crystal	space group	theory	result
Cu8Ga2Al	#12	r²SCAN	occupation n_3d per Cu atom 9.7; DOS-weighted average of E − E_F over occupied Cu 3d states -3.50 eV; occupation n_4s per Ga atom 1.3; DOS-weighted average of E − E_F over occupied Ga 4s states -7.18 eV; occupation n_4p per Ga atom 2.7; DOS-weighted average of E − E_F over occupied Ga 4p states -4.27 eV
La2HfO5	Pnma	r²SCAN	occupation n_2p per O atom 4.8; mean energy of the filled oxygen 2p states measured from the valence band edge -1.48 eV
ZnFeSiO4	#63	r2SCAN+U	occupation n_2p per O atom 5.2; mean energy of the filled oxygen 2p states measured from the valence band edge -4.70 eV
CuInS2 (copper indium disulfide)	#160	r²SCAN	occupation n_3d per Cu atom 9.7; DOS-weighted average of E − E_F over occupied Cu 3d states -2.21 eV; occupation n_5s per In atom 1.0; DOS-weighted average of E − E_F over occupied In 5s states -7.86 eV; occupation n_5p per In atom 1.5; occupation n_3p per S atom 4.7
MnAlGe (manganese aluminum germanide)	#8	r²SCAN	occupation n_3d per Mn atom 5.9; DOS-weighted average of E − E_F over occupied Mn 3d states -2.51 eV; occupation n_3p per Al atom 2.2; DOS-weighted average of E − E_F over occupied Al 3p states -4.84 eV; occupation n_4s per Ge atom 1.4; DOS-weighted average of E − E_F over occupied Ge 4s states -8.90 eV
Rb2MoO2F4	#36	r²SCAN	occupation n_2p per F atom 5.6; mean energy of the filled fluorine 2p states measured from the valence band edge -2.22 eV
MgMnIr4Ga2	#123	r²SCAN	occupation n_4p per Ga atom 2.5; DOS-weighted average of E − E_F over occupied Ga 4p states -4.58 eV
SrPt4Ge2	#136	r²SCAN	occupation n_5d per Pt atom 9.1; DOS-weighted average of E − E_F over occupied Pt 5d states -3.62 eV; occupation n_4s per Ge atom 1.5; DOS-weighted average of E − E_F over occupied Ge 4s states -9.63 eV; occupation n_4p per Ge atom 2.9; DOS-weighted average of E − E_F over occupied Ge 4p states -4.44 eV
CoFe5(PO4)6	#146	r2SCAN+U	occupation n_3d per Co atom 6.8; mean energy of the filled cobalt 3d states measured from the valence band edge -4.58 eV; occupation n_3d per Fe atom 5.6; mean energy of the filled iron 3d states measured from the valence band edge -5.94 eV; occupation n_3p per P atom 1.0; mean energy of the filled phosphorus 3p states measured from the valence band edge -5.15 eV
Cs2KCdF5	#71	r²SCAN	occupation n_5p per Cs atom 5.9; mean energy of the filled cesium 5p states measured from the valence band edge -5.88 eV; occupation n_3p per K atom 6.0; mean energy of the filled potassium 3p states measured from the valence band edge -11.44 eV; occupation n_4d per Cd atom 9.9; mean energy of the filled cadmium 4d states measured from the valence band edge -4.95 eV
Sc6P2TeSe3	#12	r²SCAN	occupation n_3d per Sc atom 1.9; DOS-weighted average of E − E_F over occupied Sc 3d states -3.19 eV; occupation n_3p per P atom 4.1; DOS-weighted average of E − E_F over occupied P 3p states -3.71 eV; occupation n_5s per Te atom 1.7; DOS-weighted average of E − E_F over occupied Te 5s states -12.85 eV
HfAg2	#139	r²SCAN	occupation n_5d per Hf atom 3.2; DOS-weighted average of E − E_F over occupied Hf 5d states -2.60 eV; occupation n_4d per Ag atom 9.7; DOS-weighted average of E − E_F over occupied Ag 4d states -5.84 eV
Fe2Pd6Ga	#69	r²SCAN	occupation n_4p per Ga atom 2.3; DOS-weighted average of E − E_F over occupied Ga 4p states -4.19 eV
Hf2TiZn6	P6/mmm	r²SCAN	occupation n_5d per Hf atom 3.7; DOS-weighted average of E − E_F over occupied Hf 5d states -2.04 eV; occupation n_3d per Ti atom 3.2; DOS-weighted average of E − E_F over occupied Ti 3d states -1.32 eV; occupation n_3d per Zn atom 9.9; DOS-weighted average of E − E_F over occupied Zn 3d states -7.35 eV
C8H14N4O	P-1	r2SCAN+rVV10	occupation n_2p per N atom 3.4; mean energy of the filled nitrogen 2p states measured from the valence band edge -5.46 eV
NbPd5	#155	r²SCAN	occupation n_4d per Nb atom 3.9; DOS-weighted average of E − E_F over occupied Nb 4d states -3.01 eV; occupation n_4d per Pd atom 9.2; DOS-weighted average of E − E_F over occupied Pd 4d states -3.11 eV
SrCaN	R3m	r2SCAN+rVV10	occupation n_2p per N atom 4.9; DOS-weighted average of E − E_F over occupied N 2p states -1.96 eV
LuMg3Rh4	R-3m	r²SCAN	occupation n_5d per Lu atom 2.3; DOS-weighted average of E − E_F over occupied Lu 5d states -2.60 eV; occupation n_4f per Lu atom 14; DOS-weighted average of E − E_F over occupied Lu 4f states -3.68 eV; occupation n_4d per Rh atom 8.7; DOS-weighted average of E − E_F over occupied Rh 4d states -1.95 eV
CaAcAl3O7	#4	r²SCAN	occupation n_3p per Al atom 0.7; mean energy of the filled aluminum 3p states measured from the valence band edge -2.92 eV; occupation n_6d per Ac atom 1.1; mean energy of the filled actinium 6d states measured from the valence band edge -2.24 eV; occupation n_5f per Ac atom 0.4; mean energy of the filled actinium 5f states measured from the valence band edge -1.84 eV
YScRuIn	#99	r²SCAN	occupation n_5s per In atom 1.2; DOS-weighted average of E − E_F over occupied In 5s states -5.73 eV; occupation n_5p per In atom 2.3; DOS-weighted average of E − E_F over occupied In 5p states -2.23 eV
Y4PdSe2S	#10	r²SCAN	occupation n_4d per Y atom 2.1; DOS-weighted average of E − E_F over occupied Y 4d states -3.09 eV; occupation n_4d per Pd atom 9.2; DOS-weighted average of E − E_F over occupied Pd 4d states -3.65 eV; occupation n_4p per Se atom 4.6; DOS-weighted average of E − E_F over occupied Se 4p states -4.76 eV
TaNi15Ge4	#123	r²SCAN	occupation n_4p per Ge atom 3.1; DOS-weighted average of E − E_F over occupied Ge 4p states -5.08 eV
WMoTe3Se	#187	r2SCAN+rVV10	occupation n_5p per Te atom 4.1; mean energy of the filled tellurium 5p states measured from the valence band edge -3.25 eV; occupation n_4p per Se atom 4.2; mean energy of the filled selenium 4p states measured from the valence band edge -3.82 eV
Ba2As6O11	#1	r²SCAN	occupation n_2p per O atom 5.0; mean energy of the filled oxygen 2p states measured from the valence band edge -3.13 eV
KVTeO6	#163	r²SCAN	occupation n_3p per K atom 6.0; mean energy of the filled potassium 3p states measured from the valence band edge -10.10 eV; occupation n_3d per V atom 2.8; mean energy of the filled vanadium 3d states measured from the valence band edge -2.99 eV; occupation n_5s per Te atom 0.7; mean energy of the filled tellurium 5s states measured from the valence band edge -8.57 eV
GeMoTe6	#12	r2SCAN+rVV10	occupation n_4s per Ge atom 1.6; DOS-weighted average of E − E_F over occupied Ge 4s states -8.69 eV; occupation n_4p per Ge atom 2.4; occupation n_4d per Mo atom 5.3; DOS-weighted average of E − E_F over occupied Mo 4d states -3.01 eV; occupation n_5s per Te atom 1.9
CoPt3	#221	r²SCAN	occupation n_3d per Co atom 7.5; DOS-weighted average of E − E_F over occupied Co 3d states -2.79 eV; occupation n_5d per Pt atom 9.0
K2FeCl2F2	#12	r2SCAN+U	occupation n_2p per F atom 5.7; mean energy of the filled fluorine 2p states measured from the valence band edge -3.92 eV
Ru2ZrSn	P4/mmm	r²SCAN	occupation n_4d per Ru atom 7.5; DOS-weighted average of E − E_F over occupied Ru 4d states -2.78 eV; occupation n_4d per Zr atom 2.9; DOS-weighted average of E − E_F over occupied Zr 4d states -3.33 eV; occupation n_5s per Sn atom 1.2; DOS-weighted average of E − E_F over occupied Sn 5s states -9.12 eV
HgNpO2(TeO3)2	C2/m	r2SCAN+rVV10	occupation n_5s per Te atom 1.3; mean energy of the filled tellurium 5s states measured from the valence band edge -8.40 eV; occupation n_5p per Te atom 1.8; mean energy of the filled tellurium 5p states measured from the valence band edge -4.66 eV; occupation n_2p per O atom 4.7; mean energy of the filled oxygen 2p states measured from the valence band edge -3.19 eV
SrMg3Cu2	#191	r²SCAN	occupation n_3d per Cu atom 9.9; DOS-weighted average of E − E_F over occupied Cu 3d states -2.96 eV
Cs5S3	I4/m	r2SCAN+rVV10	occupation n_5p per Cs atom 5.9; mean energy of the filled cesium 5p states measured from the valence band edge -8.62 eV; occupation n_3p per S atom 5.2; mean energy of the filled sulfur 3p states measured from the valence band edge -0.81 eV